Task: estimate the r²SCAN with HSE06 band edges result for Sr_{Ag} in AgKO (I4/mmm) (in the growth that favours it most) (remark: further charges may be stable).
Answer: formation energy (EF = Eg/2) 2.19 eV